Computed values

NaOsF6 (R-3m); hybrid DFT (HSE06); largest spin moment on one atom: 1.723 μB
Zr6GaSi (P-6m2); DFT (LDA) (remark: doubtful: it includes the strain energy of another functional's geometry); energy of formation: -0.38 eV/atom
strontium peroxide (Immm), uniaxially strained by -2% along [100]; DFT (LDA); energy relative to the unstrained cell: 1.630 meV/atom; uniaxial stress, positive in tension: -1.776 GPa
Rb3Cl2Br (P-3m1); DFT-PBEsol; bulk modulus: 16 GPa
Hf4Ta2Nb2Si3Ge (C2); DFT (r2SCAN); density of states within about 0.4 eV of the Fermi level: 0.448 states/eV per atom; highest zone-centre vibration of the computed cell: 366.9 cm⁻¹; energy of mixing from Hf2TaNbGe2 and Hf2TaNbSi2 in the Immm structure: -0.323 meV/atom
ZnCd2O3 (Cmc2_1); hybrid DFT (HSE06); volume: 14.7 Å³/atom
BaSr2As2 (P-3m1); DFT (LDA); shear modulus (Hill average): 12.59 GPa; Young's modulus (Hill average): 32.77 GPa; elastic constant C11: 66.06 GPa; elastic constant C12: 31.96 GPa; elastic constant C13: 30.60 GPa; elastic constant C33: 22.85 GPa
K2TeSe3 (Cc); MACE-MPA-0 (machine-learned potential); energy of formation: -0.72 eV/atom
PdCuS2 (Pmna); r2SCAN+SOC; volume: 18.4 Å³/atom
hcp platinum; WC+SOC (remark: doubtful); density of states within about 0.2 eV of the Fermi level: 1.534 states/eV per atom
Sr4Ti3O10 (I4/mmm), -1.6% biaxial strain in the (110) plane; rigid-ion Morse (force field); volume: 12.5 Å³/atom
RuAu3 (Cmmm); DFT (r2SCAN); density of states within about 0.2 eV of the Fermi level: 0.615 states/eV per atom; mean Fermi velocity: 4.284 10⁵ m/s; Drude plasma energy (mean over directions): 5.139 eV; resistivity times mean free path, ρλ (mean over directions): 11.88 10⁻¹⁶ Ω m²
MgV2S6 (C2/m), biaxial ε_∥ = +3%, (001) plane; DFT (r2SCAN); longest distance from S to its first shell of neighbours: 2.756 Å; strain normal to the (001) plane: -2.278 %
SnCdHgZnS4 (Pm); DSH+SOC; computed band gap: 2.55 eV
V2Co3 (I4/mmm); DFT (r2SCAN); lowest optical phonon at the zone centre (negative if imaginary): 108.9 cm⁻¹
BaPdZn2 (R-3m); DFT-PBEsol; computed band gap: 0.00 eV
Ca2CdI6 (P-31m); r2SCAN+D3(BJ); volume: 39.2 Å³/atom
Pd4Mg3Al (I4/mmm); PET-OMat-S (machine-learned potential) (remark: without LO-TO splitting); top optical phonon: 303 cm-1
LuHgOS (Cmme); LDA (VWN); computed band gap: 0.00 eV
ceria (CeO2) (Fm-3m), (001) plane strained biaxially by -2.4%, remaining dimensions unchanged; DFT (r2SCAN); energy relative to the unstrained cell: 25.59 meV/atom; mean in-plane stress, positive in tension: -12.55 GPa
MgCd2Zn3Se6 (P3m1); hybrid DFT (HSE06); computed smallest direct gap: 1.914 eV
KCN (Pmmn); DFT (r2SCAN) (remark: without LO-TO splitting); top optical phonon: 2144 cm-1
ZrRuTe (F-43m); DFT-PBEsol; elastic constant C44: 64.25 GPa; Poisson's ratio (Hill average): 0.313; longitudinal speed of sound in a polycrystal: 5.290 km/s; transverse speed of sound in a polycrystal: 2.761 km/s; elastic Debye temperature: 337.2 K
Sc6InN7 (R-3); PET-OMat-S (machine-learned potential); elastic constant C44: 126.6 GPa; Poisson's ratio (Hill average): 0.210; longitudinal speed of sound in a polycrystal: 8.675 km/s; transverse speed of sound in a polycrystal: 5.256 km/s; elastic Debye temperature: 761.0 K